compound	space group	system	method	result
(100)-oriented N2TaW surface	Imm2	7.3 Å thick layer	PBE	average nearest-neighbor distance ⟨dNN⟩ 2.135 Å; z_max − z_min of the slab's atomic positions 5.697 Å; minimum interatomic distance 2.069 Å
Sc2InGaN4	R-3m	Sn substituting for Ga, 1 in 4	PBEsol	lattice parameter a 3.184 Å; cell length c 30.71 Å; average of the 6 shortest interatomic distances from the doping site 2.210 Å; volume change per atom 1.620 %
Be2SeTe	Cm	-	PET-OMat-S (machine-learned potential)	mean atomic volume 19.9 Å3/atom
S6SeSn4Te	Pm	-	PBEsol+D3(BJ)	mean atomic volume 22.6 Å3/atom
Ga6S2SeTe3	-	neutral Te antisite on the S site in a sheet, 36-atom supercell, elemental reference states	PBEsol	formation enthalpy 0.45 eV
(010)-oriented N2OSiTi surface	Cc	8.7 Å thick layer	HSE06	calculated band gap 2.97 eV
AlCdHgPd	Pm	-	MACE-MPA-0 (machine-learned potential)	shear modulus (VRH average) 16.14 GPa; modulus of elasticity (Hill average) 43.96 GPa; frequency of the highest optical mode at Γ in the computed cell 276.9 cm-1; energy of mixing ΔE_mix (reference states: PdCd2Al and PdHg2Al, both in space group Pm) -3.543 meV per atom; Poisson's ratio (Hill) 0.362; polycrystalline P-wave velocity 2.814 km s⁻¹
Ge2Se3Sn4Te3	Pm	Sb on the Ge site (next to 1 Se and 5 Te), sublattice concentration 1/4	PBEsol	lattice parameter a 7.324 Å; lattice constant b 4.234 Å; cell length c 10.66 Å; average of the 6 shortest interatomic distances from the doping site 3.037 Å; volume change per atom 1.495 %